DFT results

## amorphous InGaZnO4, Zn atom (bonded to 5 O; 3.42 Å from the defect) at interstitial H (charge -1; as H on metal; nearest metals Zn at 1.7 Å, Zn at 1.7 Å, Ga at 2.8 Å, Zn at 3.4 Å and Ga at 3.5 Å)
DFT-r2SCAN results
remark: such values missed their lab check; a learned potential made the glass; usually not the lowest form at this charge; includes a lasting rearrangement of the glass
⁶⁷Zn NQCC (C_Q): -24.6 MHz
EFG asymmetry parameter η: 0.36

## amorphous phase of In-Ga-Zn-O with 1:1:2 cation stoichiometry, Zn atom (bonded to 4 O at 1.83 to 2.21 Å), pristine structure from quench run 1
LAK on r2SCAN geometries results
remark: such values missed their lab check; a learned potential made the glass
⁶⁷Zn NQCC (C_Q): -35.4 MHz

## amorphous phase of In-Ga-Zn-O with 1:1:4 cation stoichiometry, Zn atom (bonded to 4 O; 2.40 Å from the defect) at an O vacancy (charge +2; the missing O was bonded to 1 In and 3 Zn; nearest metals Zn at 2.4 Å, Zn at 2.4 Å, Zn at 2.4 Å, In at 2.6 Å and Zn at 3.1 Å)
DFT-r2SCAN results
remark: such values missed their lab check; a learned potential made the glass; includes a lasting rearrangement of the glass
⁶⁷Zn NQCC (C_Q): 25.9 MHz
EFG asymmetry parameter η: 0.43

## amorphous phase of In-Ga-Zn-O with 5:1:3 cation stoichiometry, Zn atom (bonded to 4 O at 1.91 to 2.20 Å), pristine structure from quench run 1
LAK on r2SCAN geometries results
remark: such values missed their lab check; a learned potential made the glass
⁶⁷Zn NQCC (C_Q): 33.3 MHz